With DFT (PBEsol), we obtain for ZrNi4Sb (F-43m) (+2.4% biaxial strain in the (001) plane) an average volume per atom of 13.6 Å3/atom.
With WC, we obtain for CsCl-type CoSi (Pm-3m) (spins ferromagnetic) a total magnetic moment per atom of 0.27 μ_B/atom.